Simulation summary

crystal; symmetry; case; functional; remark; apparent carrier density from the size of the mean Hall coefficient at 295 K [×10²² cm⁻³]; Hall mobility at 295 K per nm of mean free path [cm²/(V s)]
Mo₃B₂; P4/mbm; r2SCAN structure; HSE06 + Boltzmann transport with a constant mean free path; the same calculation in r2SCAN missed its lab check; 6.05; 1.17